DFT results

According to DFT (r2SCAN), a neutral Ge interstitial in NaInGe (space group F-43m) (24-atom cell) has a DOS within ~0.4 eV of EF of 0.197 states/eV per atom.
According to DFT (PBEsol), SnGePbSi5 (space group Cm, no. 8) has a heat of formation of 0.2 eV/atom.